Calculated properties

crystal & space group & system & method & r$_{min}$(Al–O), charge state q = +1 [Å] & Al dopant offset from the lattice site at q = +1 [Å] & r$_{min}$(Al–O), charge state q = -1 [Å] & Al dopant offset from the lattice site at q = -1 [Å] \\
\hline
HfZrO4 & P-1 & Al on Hf's site, an ordered alloy & DD-RSH-CAM & 1.80 & 0.47 & 1.85 & 0.25 \\